Calculated properties

compound  symmetry  system  functional  remark  result
(11-20) Ti2CO surface  R-3m  6.0 Å thick layer  GGA-PBEsol  -  DOS near E_F (about ±0.2 eV) 0.581 states/eV per atom
(010) C54 TiSi2 surface  -  10.2 Å thick layer  vdW-DF-C09  -  DOS near E_F (about ±0.2 eV) 0.559 states/eV per atom
CuAl3  P-3m1  -  WC  -  DOS near E_F (about ±0.2 eV) 0.327 states/eV per atom; average Fermi velocity 10.01 10⁵ m/s
(0001) hcp Lu surface  -  10.9 Å thick layer  MS2  -  DOS near E_F (about ±0.2 eV) 2.249 states/eV per atom
(101) Zr2Rh surface  I4/mcm  4.2 Å thick layer  r²SCAN  -  DOS near E_F (about ±0.2 eV) 1.140 states/eV per atom
Ni3Pd  -  (111) film, about 8 Å thick, with Au for the outermost Ni  r²SCAN  -  DOS near E_F (about ±0.2 eV) 0.816 states/eV per atom; degree of spin polarisation around E_F -60.28 %; maximum local spin moment 0.853 Bohr magnetons
YCuOTe  P3m1  -  PBE+U  -  DOS near E_F (about ±0.2 eV) 0.149 states/eV per atom
CuAl  -  thin film exposing the (110) face, ~10 Å thick, outermost Al replaced by Sn  GGA-PBE  -  DOS near E_F (about ±0.2 eV) 0.303 states/eV per atom
MoReS3Se  Pmn21  sheet, 1 layer  PBE+D3(BJ)  -  DOS near E_F (about ±0.2 eV) 0.510 states/eV per atom
RuNiGe2  P21  (100) surface, 4.8 Å film  GGA-PBE  -  DOS near E_F (about ±0.2 eV) 0.453 states/eV per atom
AuIn2Sb2  P2/c  (001) surface, 5.7 Å film  PBE+D3(BJ)  -  DOS near E_F (about ±0.2 eV) 0.444 states/eV per atom
(100) Ag2PdSn surface  Pmmn  9.4 Å thick layer  GGA-PBEsol  -  DOS near E_F (about ±0.2 eV) 0.379 states/eV per atom
(001) CdIn2 surface  C2/m  15.2 Å thick layer  GGA-PBE  doubtful  DOS near E_F (about ±0.2 eV) 0.386 states/eV per atom
MnFe  P4/mmm  (110) surface, 6.9 Å film  GGA-PBEsol  doubtful  DOS near E_F (about ±0.2 eV) 1.760 states/eV per atom
CaSi  -  thin film exposing the (001) face, with a thickness of about 10 Å  r²SCAN  doubtful  DOS near E_F (about ±0.2 eV) 0.212 states/eV per atom
fluorite-type AuGa2  -  -  PBE+D3  -  DOS near E_F (about ±0.2 eV) 0.325 states/eV per atom; average Fermi velocity 11.25 10⁵ m/s
GeSb2Te4  R-3m  (10-11) surface, 11.3 Å film  GGA-PBEsol  doubtful  DOS near E_F (about ±0.2 eV) 0.454 states/eV per atom
RuC2  Pmmn  (100) surface, 6.4 Å film  optB88-vdW  -  DOS near E_F (about ±0.2 eV) 0.669 states/eV per atom
ZrTiSi2  Pmn21  (100) surface, 7.5 Å film  GGA-PBE  -  DOS near E_F (about ±0.2 eV) 0.599 states/eV per atom
(010) CoAgCu3 surface  Imm2  5.4 Å thick layer  GGA-PBEsol  -  DOS near E_F (about ±0.2 eV) 0.898 states/eV per atom; degree of spin polarisation around E_F -63.17 %; maximum local spin moment 1.842 Bohr magnetons
(110) Nb4PBr surface  P4mm  7.1 Å thick layer  GGA-PBE  -  DOS near E_F (about ±0.2 eV) 0.672 states/eV per atom
(110) Mg2PtAg surface  P4/mmm  4.4 Å thick layer  GGA-PBE  doubtful  DOS near E_F (about ±0.2 eV) 0.407 states/eV per atom
tetragonal ZrAl3  -  -  GGA-PBEsol  -  DOS near E_F (about ±0.2 eV) 0.267 states/eV per atom
(110) Ge surface  Ia-3  H-capped slab of thickness 10.0 Å  GGA-PBE  -  DOS near E_F (about ±0.2 eV) 0.024 states/eV per atom
W  -  -  revPBE  -  DOS near E_F (about ±0.2 eV) 0.443 states/eV per atom; average Fermi velocity 8.260 10⁵ m/s
NiAl  -  thin film exposing the (110) face, with a thickness of about 14 Å  LDA  -  DOS near E_F (about ±0.2 eV) 0.492 states/eV per atom
Rh3Si2  -  thin film exposing the (0001) face, ~10 Å thick, outermost Rh replaced by Ni  LDA  -  DOS near E_F (about ±0.2 eV) 0.267 states/eV per atom
NbWTe4  Cm  2D sheet, 1L  PBE+D3(BJ)  -  DOS near E_F (about ±0.2 eV) 0.662 states/eV per atom
(11-20) α-Hf surface  -  8.0 Å thick layer  GGA-PBE  doubtful  DOS near E_F (about ±0.2 eV) 0.795 states/eV per atom
(10-11) Bi-I surface  -  11.3 Å thick layer  GGA-PBE  doubtful  DOS near E_F (about ±0.2 eV) 0.184 states/eV per atom
Fe  -  thin film exposing the (001) face, ~13 Å thick, outermost Fe replaced by Ta  MS2  -  DOS near E_F (about ±0.2 eV) 0.890 states/eV per atom; degree of spin polarisation around E_F 13.05 %; maximum local spin moment 2.494 Bohr magnetons
(010) TiTaSi2 surface  Immm  9.1 Å thick layer  LDA  -  DOS near E_F (about ±0.2 eV) 0.650 states/eV per atom